First-principles data

orthorhombic Ti2BC [Amm2, orthorhombic] by rVV10 => heat of formation -0.66 eV/atom
tetragonal Co5NiAl2 [I4/mmm, tetragonal] by optB88-vdW (remark: doubtful: it includes the strain energy of another functional's geometry) => heat of formation -0.23 eV/atom
CaY2SbN [P4/mmm] by SG4 => heat of formation -1.09 eV/atom
rhombohedral Sn2GaO [R3m, rhombohedral] by MACE-MPA-0 (machine-learned potential) => heat of formation -0.49 eV/atom
Ba2AgAuAs2 [P-6m2] by r2SCAN+SOC => heat of formation -1.02 eV/atom
tetragonal Au4Cu [I4/mmm, tetragonal] by HSE06 => heat of formation -0.03 eV/atom
Pb2Cd2S3Te [Pm] by vdW-DF3-opt1 => heat of formation -0.49 eV/atom
NiAl2 [Immm] by LDA (remark: doubtful: it includes the strain energy of another functional's geometry) => heat of formation -0.43 eV/atom
tetragonal CaWS4 [I41/a, tetragonal] by optB88-vdW => heat of formation -1.23 eV/atom
SrV2PdS8 [P-3] by HSE06 => heat of formation -0.72 eV/atom
rhombohedral HgGa4Bi4Te [R3m, rhombohedral] by r²SCAN => heat of formation -0.06 eV/atom
monoclinic Ag2In4Ni2BiSb3 [C2, monoclinic] by r²SCAN => heat of formation 0.10 eV/atom